[HSE06] ScZnRhO4 (Imma), under biaxial strain of -0.75% in the (100) plane: calculated VBM–CBM gap = 2.70 eV
[r2SCAN] MgZn2O3 (P3m1), +4.5% biaxial strain in the (0001) plane: (0001) out-of-plane strain = -3.346 %